Simulation summary

dissociation of adsorbed CHCHNH2 into CHCHNH* and H* on Al-terminated Ni2Al3(10-11) / r2SCAN+rVV10//rev-vdW-DF2 (remark: the same calculation in rev-vdW-DF2 missed its lab check) / activation barrier relative to the adsorbed reactant 1.14 eV
cubic ZnS (F-43m) with Br on 3.12% of the S sites (8.0×10²⁰ cm⁻³), periodic array of neutral dopants, at the undoped r2SCAN lattice, no spin-orbit coupling / HSE06 on r2SCAN geometries (remark: not checked against measurements) / root-mean-square matrix element for electron scattering by dopants, multiplied by the cell volume, at wavevector transfer 0.58 Å⁻¹ and 1.17 eV from the band edge 33 eV Å³
hydroxylated (0001) slab of wurtzite ZnO (bridging OH: 5.6 nm⁻²), surface Zn atom (bonded to 4 O; 1.3 Å below the adsorbate-free surface's top heavy atom; one of 2 alike) beside the adsorbed product of the step O-ZnEt* + N2O → O-Zn(OEt)* + N2 (earlier: ZnEt2 binds at O-H and loses Et as C2H6), at a coverage of 0.92/nm² / PBEsol ΔSCF on r2SCAN+rVV10 geometries (remark: its lab check passed, but had no case like this; the slab has an unscreened polarization field; the slab's own field lowers the top's lines by roughly 0.2 eV against the substrate's; its calibration, in a metal, may not carry over; the product may have lower forms) / EB(Zn 2p3/2) (adsorbate-free surface E_vac = 0, calibrated to one experimental line) 1024.38 eV
4H-SiC(0001) with one hydrogen atom on every top Si atom, reaction Si-H* + ZnEt2 → Si-ZnEt* + C2H6 (ligand exchange on a hydrogen-ended surface), 0.98 nm² supercell / HSE06-D3(BJ)//r2SCAN+rVV10 with a CCSD(T) cluster correction (remark: not checked against measurements; on the hexagonally stacked one of this polytype's two terraces) / activation energy Ea measured from the adsorbed state 1.94 eV / E(TS) − E(separated reactants) 1.41 eV / back-reaction barrier from the surface-bound products 2.55 eV / overall ΔE‡ including the desorption step (greatest rise from any state to any that follows it) 1.94 eV
underdense amorphous InGaZnO4 of density 5.24 g/cm³, hydroxyl's O at interstitial H (charge +1) / LAK ΔSCF on r2SCAN geometries (remark: a learned potential made the glass; without the cell's charged background, about 0.2 eV higher per unit of positive charge; some sites aren't minima in HSE06; some sites include a lasting rearrangement of the glass) / O 1s XPS binding energy shift from the oxygen average of the defect-free film, mean of the 5 sites coordinated to 1 In and 1 Ga 1.82 eV / mean shift in O 1s core-electron binding energy (ΔCEBE) across the 3 sites whose first coordination shell is 3 Zn, measured from the O average in the defect-free film 1.49 eV
gas-phase ligand exchange between WO(C2H5)F3 and Zn(C2H5)2 to form WO(C2H5)2F2 and Zn(C2H5)F / ωB97X-D3(BJ) / bond length r(W–F) (reactant 1, reacting bond) 1.86 Å / Mayer bond order (MBO) of the reactive W–F bond in the first reactant 1.00 / Hirshfeld partial charge on the W atom of the first reactant 0.90 e / d(Zn–C) of the reacting bond in the second reactant 1.96 Å / second-reactant Mayer bond order for the Zn–C bond that undergoes reaction 0.97 / Hirshfeld partial charge on the Zn atom of the second reactant 0.48 e
HfSiO4 in I41/amd, N on O's site, net spin 1 μB at charge 0 and 0 μB at charge -1 / HISS (remark: such values missed their lab check) / FWHM at 0 K of the luminescence from electron capture by a centre of charge 0 0.59 eV / emission linewidth at 0 K for hole capture by the -1 charge state 0.61 eV
gas-phase ligand exchange between ReF6 and Zn(C2H5)2 to form Re(C2H5)F5 and Zn(C2H5)F / CCSD(T)//ωB97X-D3(BJ) (remark: not checked against measurements; strong spin-orbit coupling is left out) / ΔHr(T = 298 K) -52.6 kJ/mol
amorphous InGaO_x (In/Ga = 1/2), Ga atom (bonded to 4 O; 2.86 Å from the defect) at an O vacancy (charge +2; the missing O was bonded to 3 In and 1 Ga; nearest metals Ga at 2.3 Å, In at 2.3 Å, In at 2.4 Å, In at 2.7 Å and Ga at 2.9 Å) / HSE06 on r2SCAN geometries (remark: such values missed their lab check; a learned potential made the glass) / ⁷¹Ga quadrupole coupling C_Q (eQV_zz/h) 22.2 MHz
amorphous InZnO_x (In/Zn = 1/2), O atom (bonded to 1 In and 3 Zn; 3.80 Å from the defect) at interstitial H (charge -1; as a hydroxyl; nearest metals Zn at 2.4 Å, In at 2.5 Å, Zn at 2.6 Å, In at 2.7 Å and Zn at 2.7 Å) / r2SCAN (remark: not checked against measurements; a learned potential made the glass; it may ionize in a larger cell; metals trap two of the electrons, and in HSE06 such forms are almost never as stable as charge +1; without the cell's charged background, about 0.2 eV higher per unit of positive charge; with the core hole its sign may differ) / initial-state oxygen 1s core-electron binding energy minus its mean value in the film without defects 0.31 eV / initial-state O 1s core-level shift (CLS) from the same atom's binding energy in the pristine structure 0.13 eV
a Si vacancy with added H near the interface of HfO2/SiO2 on Si(001), 3.0 Å into the Si from interface 1, the upper (001) face of Si against SiO2 / r2SCAN (remark: one site in one model; not checked against measurements) / hydrogen binding energy (positive when bound, relative to the free atom) for a charge-conserving reaction at q = -2 2.92 eV / binding energy relative to an isolated H atom with the Fermi level at the Si conduction band minimum (positive = bound) 3.09 eV
Ga2O3(1 1 1) in C2/m, No. 12, β-gallia lattice (β = 104°, b the shortest and a the longest axis), 17.9 Å slab with the 1×1 cell relaxed, separated across a 1.16 Å interlayer gap, O-terminated on both sides / r2SCAN (remark: a lower structure may be missing; may be a surface state) / depth of the highest occupied level below the vacuum level, smaller of 2 distinct values 6.74 eV / IP (maximum of 2 distinct values) 7.00 eV
rutile TiO2, point defect Tc(Ti), total magnetization (μB): 0 for q = +3, 1 for q = +2 / DD-r2SCAN (remark: depends on the cell's size; the host also self-traps holes; such values missed their lab check) / Eem for hole capture at q = +2 (vertical, if radiative) 0.20 eV / E_opt (vertical), hole photoionization to the valence band from charge +3 1.96 eV
Te-substituted AlP (F-43m, P-site dopant fraction 6.25%, dopant concentration 1.5×10²¹ cm⁻³), periodic dopants in charge state q = 0, undoped lattice parameters from r2SCAN, w/o SOC / HSE06 on r2SCAN geometries (remark: not checked against measurements) / dopant-induced VB edge shift (host-core reference) -0.069 eV / unfolded spectral weight of the valence band maximum 99 % / Te-projected weight of the valence-band edge 8.4 % / host-core-aligned shift of the conduction band minimum (CBM) with doping -0.152 eV / CBM spectral weight 99 % / Te character of the CBM 4.1 %
originally adsorbate-free Si(111) in the (2×2) adatom/rest-atom reconstruction, with 7.8 I nm⁻² added by adsorption, 1.53 nm² surface cell / RPBE//r2SCAN+rVV10 (remark: a rebuilt layer, which a real surface needn't reach; r2SCAN+rVV10 missed its lab check on level shifts) / modification-induced vacuum level shift, measured against the potential deep inside the slab 0.19 eV
α-cristobalite SiO2(101) with 4.9 single silanols per nm², O atom (in C6H13O3V; bonded to C and V) of the adsorbed product of the step O-VO(OiPr)2* + H → O-VO(OiPr)(OCMe2)* + H2 (earlier: VO(OiPr)3 binds at O-H and loses OiPr as iPrOH), coverage 0.61 per nm² / PBEsol ΔSCF on r2SCAN+rVV10 geometries (remark: its lab check passed, but had no case like this; the product may have lower forms; less sure, as electrons probably drifted into a level that the hole pulls down) / EB(O 1s) (adsorbate-free surface E_vac = 0, calibrated to one experimental line) 538.05 eV / O 1s chemical shift referenced to the substrate's own O 1s line 0.11 eV
GaP, V(P)-Zn(Ga) associate, minimum-energy configuration at every charge state / HSE06 (remark: not checked against measurements) / ΔE^f (q = 0, hydrostatic, ΔV/V0 = -1.5%) -76 meV / ΔE^f (q = 0, hydrostatic, ΔV/V0 = +1.5%) 57 meV / formation energy relative to the unstrained crystal at -2% biaxial strain in the (001) plane, most stable orientation, defect charge 0 -253 meV / formation energy relative to the unstrained crystal at +2% biaxial strain in the (001) plane, most stable orientation, defect charge 0 8 meV / strain-induced shift in formation energy for the lowest-energy defect orientation, uniaxial stress along [110], -1% strain, q = 0 -99 meV / strain-induced shift in formation energy for the lowest-energy defect orientation, uniaxial stress along [110], +1% strain, q = 0 -3 meV
Ge, point defect C(i), at the measured lattice, charge +1, spin 1/2, about C2v symmetry, nucleus: C with 3 Ge at 1.86 to 1.95 Å, part of the defect and with the most spin / r2SCAN on HSE06 geometries / ∫(ρ↑ − ρ↓) dV over the atom's Voronoi cell 0.671 electrons
a free-standing (010) film of 6 cation layers cut from antipolar orthorhombic (Pbca) HfO2, indexed on a 10.0 × 5.2 × 5.0 Å cell, with 2 HF taken up on each face per 50 Å² cell / one-shot HSE06 on r2SCAN+rVV10 orbitals and geometries (remark: not checked against measurements; the bare film is only metastable) / energy of adsorption on the initially bare film, per HF (negative when energetically favoured) -2.560 eV
tetragonal TiSrO3, point defect Cr(Ti), total magnetization (μB): 2 for q = 0, 3 for q = -1 / HSE06 + one-dimensional multiphonon theory (remark: the carrier changes its orbital on the way; depends on the cell's size; may include a distortion of the host itself; from an extrapolated curve; other routes probably dominate; such values missed their lab check badly, and real capture can be far faster) / hole trapping cross-section at room temperature, direct multiphonon mechanism, trap charge -1 before capture 9e-16 cm² / hole trapping cross-section at 150 K, direct multiphonon mechanism, trap charge -1 before capture 1.4e-15 cm² / hole trapping cross-section at 450 K, direct multiphonon mechanism, trap charge -1 before capture 6.6e-16 cm² / hole capture coefficient Cp at room temperature by direct multiphonon capture, initial charge state -1 5.9e-09 cm³/s / thermal activation energy of σp near 300 K, hole capture by the defect in charge state -1 -0.02 eV
amorphous InZnO_x (In/Zn = 5/1), O atom (neighbours In at 2.09 Å (which has 5 O), In at 2.12 Å (6 O), In at 2.20 Å (5 O), In at 2.39 Å (5 O); 2.7 Å from the defect) at interstitial H (charge -1; as H on metal; nearest metals In at 1.8 Å, In at 2.3 Å, In at 2.4 Å, In at 3.6 Å and In at 3.7 Å) / r2SCAN (remark: not checked against measurements; a learned potential made the glass; usually not the lowest form at this charge; includes a lasting rearrangement of the glass; without the cell's charged background, about 0.2 eV higher per unit of positive charge; with the core hole its sign may differ) / initial-state oxygen 1s core-electron binding energy minus its mean value in the film without defects 0.42 eV / initial-state O 1s core-level shift (CLS) from the same atom's binding energy in the pristine structure 0.65 eV
tungsten substituting for gallium together with added fluorine near the amorphous Al2O3/amorphous InGaZnO4 interface, 0.5 Å deep in a-InGaZnO4, measured from interface 1 / HSE06 (remark: one site in one model; includes a wider rearrangement of the stack; not checked against measurements) / Eb(F) referenced to F interstitial 6.3 Å inside a-InGaZnO4, bound > 0, EF = EV of a-InGaZnO4 0.49 eV / binding energy relative to interstitial F 6.3 Å into amorphous InGaZnO4, bound positive, midgap Fermi level of amorphous InGaZnO4 0.49 eV
(110) surface of molybdenum, initially bare, with 10.7 nitrogen atoms added per square nanometer, recoil ejection of N from the surface, PKA: N with 3 N–Mo bonds to the surface, depth from topmost atom: 0.33 Å, direction: outward normal, cell: 0.84 nm², temperature: 0 K / r2SCAN molecular dynamics (remark: this method missed its lab check on differences between elements' cohesive energies; a weaker kick sends it skimming sideways, and might free it in the end; from the kinematics of one elastic head-on hit from behind, so not a sputtering threshold) / minimum incident He ion energy to reach the recoil threshold 14.0 eV / minimum incident Ne ion energy to reach the recoil threshold 10.0 eV / minimum incident Ar ion energy to reach the recoil threshold 12.6 eV / minimum incident Kr ion energy to reach the recoil threshold 19.8 eV / minimum incident Xe ion energy to reach the recoil threshold 27.8 eV / lowest primary electron energy able to impart the threshold recoil 58.5 keV
a shorted capacitor of polar (Pca21) Hf0.5Zr0.5O2 (001) on Ti-ended TiN(111) and under Ir(111), 8 cation planes thick, ordered alloy, rock-salt TiN and fcc Ir strained to fit the film, abrupt single-domain model, polarization counted from cubic fluorite / LDA on r2SCAN+rVV10 geometries (remark: not checked against measurements; the top electrode is strained by up to 6.9%) / ΦBn(P↑) − ΦBn(P↓), averaged over both interfaces 0.68 eV / energy difference between the two polarisation directions (upward minus downward) -1.86 J/m^2